Calculated properties

Compound & Space group & Functional & Result \\
\hline
(101) Ba3 Ga1 O5 surface & No. 140 & the study of adsorption in HSE06 (starting from r2SCAN's structures) & HSE06 ΔE$_{ads}$(H) -2.93 eV \\
Ca3 Co16 O32 V1 & No. 1 & r2SCAN+U & shear modulus of elasticity 61 GPa; Young's modulus 154 GPa \\
(110) Hf1 Si2 Ta3 surface & No. 42 & r²SCAN & surface energy per unit area 2.54 J m⁻² \\
Ba3 Ge1 O1 & No. 62 & r2SCAN+rVV10 & atomic volume 30.5 Å³/atom \\